Simulation summary

When In$_3$BP$_2$As$_2$ (space group No. 35) is calculated with PBEsol, the enthalpy of formation is 0.0 eV/atom.
We ran r²SCAN+D3(BJ) on ErSeBr (space group Pmmn) (on the lattice of ErSeI) and found that its largest on-site spin moment is 2.947 μB.
We ran HSE06 on ScPO$_4$ (space group No. 63) (remark: doubtful: it includes the strain energy of another functional's geometry) and found that its enthalpy of formation is -3.1 eV/atom.
We ran PET-OMat-S (machine-learned potential) on HfMoWN3 (space group Imm2) (at 7.5 GPa) and found that its volume is 11 A^3/atom.
When Ag$_5$Cr (space group No. 12) is calculated with r²SCAN, the enthalpy of formation is 0.1 eV/atom.
When tungstenite (WS$_2$) (space group No. 194) ([11$\bar{2}$0]–[1$\bar{1}$00] shear strain: +1.2%) is calculated with rVV10 (remark: doubtful), the electron effective mass m* is 0.56 m_0.
We ran PBEsol on Cu$_2$BaO$_2$ (space group No. 141) (-1.5% equibiaxial strain in (110)) and found that its strain energy per atom is 2.853 meV atom⁻¹ and its average of the two in-plane principal stresses (tension taken as positive) is -1.664 GPa.
We ran HSE06+BSE on MgC$_2$ (space group No. 136) and found that its lowest direct exciton binding energy is 0.469 eV, its optical reflectivity at a wavelength of 589 nm is 12.70 % and its refractive index n (λ = 589 nm) is 2.107.